We ran DFT-r2SCAN on silver substituting for gold in Hf3Au2Al (Fd-3m) (1/8 substitution) and found that its lattice constant a is 12.24 Å, its mean distance from the doped site to its 12 nearest neighbours is 2.894 Å and its change in volume per atom is 0.054 %. When indium substituting for zinc in Sc3Co2Zn3 (P31m) (1/9 substitution) is calculated with DFT-r2SCAN, the lattice constant a is 6.757 Å, the lattice constant c is 3.334 Å, the mean distance from the doped site to its 10 nearest neighbours is 2.917 Å and the change in volume per atom is 1.913 %. We ran DFT-r2SCAN on selenium substituting for boron in hexagonal Mg3BN3 (1/8 substitution) and found that its lattice constant a is 3.549 Å, its lattice constant c is 16.13 Å, its mean distance from the doped site to its 2 nearest neighbours is 1.779 Å and its change in volume per atom is 1.520 %. When germanium substituting for silicon (6-fold site) in ZrNi6Si4 (P-6m2) (12.5% Ge substitution) is calculated with DFT-r2SCAN, the lattice constant a is 6.558 Å, the lattice constant c is 3.595 Å, the mean distance from the doped site to its 6 nearest neighbours is 2.376 Å and the change in volume per atom is 1.031 %. When Ga2BP3 (P3m1) is calculated with DFT-HSE06, the lattice constant a is 3.647 Å, the lattice constant c is 9.053 Å, the density is 3.873 g/cm³, the mean distance to the nearest neighbour is 2.163 Å and the shortest distance between two atoms is 1.960 Å. We ran DFT-r2SCAN on MnPtNi2 (P4/mmm) and found that its lattice constant a is 3.698 Å and its lattice constant c is 3.681 Å. We ran DFT-r2SCAN on Ga substituting for Ti (11-fold site) in Ti (P6/mmm) (1 in 36) and found that its lattice constant a is 4.562 Å, its lattice constant c is 2.823 Å, its mean distance from the doped site to its 11 nearest neighbours is 2.840 Å and its change in volume per atom is -0.295 %. When S substituting for O (next to 2 B) in YBO2Se (Cmc21) (1 in 12) is calculated with DFT-r2SCAN, the lattice constant a is 5.627 Å, the lattice constant b is 16.64 Å, the lattice constant c is 4.160 Å, the mean distance from the doped site to its 2 nearest neighbours is 1.844 Å and the change in volume per atom is -0.418 %. We ran HSE06+D3 on BiNO4 (Aem2) and found that its lattice constant a is 9.797 Å, its lattice constant b is 5.739 Å, its lattice constant c is 5.800 Å, its density is 5.845 g/cm³, its mean distance to the nearest neighbour is 1.564 Å and its mean spacing of the layers is 9.797 Å. Experimentally, BiNO4 (phase not stated) has a density of 4.93 g/cm³ (298 K). We ran r2SCAN+rVV10 on CoVS3 (P21/m) and found that its lattice constant a is 5.934 Å, its lattice constant b is 3.268 Å and its lattice constant c is 7.958 Å. We ran DFT-r2SCAN on Mg substituting for Mn (site 2 of 4) in Mn13Si3 (Pm-3m) (1 in 26) (remark: doubtful: the cells may be in different spin or electronic states, so their differences needn't come from the stated change) and found that its lattice constant a is 5.918 Å, its mean distance from the doped site to its 8 nearest neighbours is 2.653 Å and its change in volume per atom is 11.10 %. We ran DFT-r2SCAN on In15PdSb16 (I-43m) and found that its lattice constant a is 13.03 Å. When aluminum substituting for tin in Zr5Pb3Sn (P63/mcm) (1/4 substitution) is calculated with DFT-r2SCAN, the lattice constant a is 8.901 Å, the lattice constant c is 6.004 Å, the mean distance from the doped site to its 8 nearest neighbours is 2.855 Å and the change in volume per atom is -0.854 %. We ran DFT-r2SCAN on Co6HfZr2Si6 (I4/mmm) and found that its lattice constant a is 3.715 Å and its lattice constant c is 28.72 Å. We ran DFT-HSE06 on Sc2HfSiO7 (Cm) and found that its lattice constant a is 6.523 Å, its lattice constant b is 8.693 Å, its lattice constant c is 5.174 Å and its β of the conventional cell is 102.0 °. When Ca5Cu2Cd (I4/mcm) is calculated with DFT-r2SCAN, the lattice constant a is 7.885 Å and the lattice constant c is 14.76 Å. We ran DFT-PBEsol on cerium substituting for titanium in cubic perovskite SrTiO3 (1/8 substitution) and found that its lattice constant a is 3.958 Å, its mean distance from the doped site to its 6 nearest neighbours is 2.115 Å and its change in volume per atom is 5.279 %. When AlB3N4 (R3m) is calculated with DFT-HSE06, the lattice constant a is 2.690 Å, the lattice constant c is 26.52 Å, the density is 3.462 g/cm³, the mean distance to the nearest neighbour is 1.572 Å and the shortest distance between two atoms is 1.522 Å. We ran DFT-PBEsol on Sr2RuAgO6 (R3) and found that its lattice constant a is 5.786 Å and its lattice constant c is 13.55 Å. When aluminum substituting for vanadium in CaV2O5 (Pmmn) (1/8 substitution) is calculated with DFT-r2SCAN, the lattice constant a is 3.543 Å, the lattice constant b is 11.29 Å, the lattice constant c is 4.935 Å, the mean distance from the doped site to its nearest neighbour is 1.712 Å and the change in volume per atom is -0.842 %. When bismuth substituting for niobium (site 2 of 2) in SnNb2MoS8 (P3m1) (1/6 substitution) is calculated with rVV10, the lattice constant a is 3.457 Å, the lattice constant c is 24.38 Å, the mean distance from the doped site to its 6 nearest neighbours is 2.816 Å and the change in volume per atom is 2.867 %. When lithium substituting for indium in delafossite AgInO2 (1/7 substitution) is calculated with DFT-r2SCAN, the lattice constant a is 3.254 Å, the lattice constant c is 18.78 Å, the mean distance from the doped site to its 6 nearest neighbours is 2.192 Å and the change in volume per atom is -3.084 %. We ran DFT-r2SCAN on In3AlAs2Sb2 (R3m) and found that its lattice constant a is 4.402 Å and its lattice constant c is 43.36 Å. We ran DFT-r2SCAN on YZn12 (Cm) and found that its lattice constant a is 10.15 Å, its lattice constant b is 8.764 Å and its lattice constant c is 10.12 Å.